| Crystal | Space group | Theory | Enthalpy of mixing ΔH_mix from the Pm end members HfMoO5 and HfWO5 [meV atom⁻¹] |
|---|---|---|---|
| Hf2MoWO10 | Cm | DFT-PBEsol | 1.073 |